{"compound": "CsRbFeO2", "space_group": "P212121", "method": "PBE+U", "maximum spin magnetic moment on a single atom [Bohr magnetons]": 3.650}
{"compound": "MnBi2S4", "space_group": "R-3m", "method": "LAK", "maximum spin magnetic moment on a single atom [Bohr magnetons]": 4.447}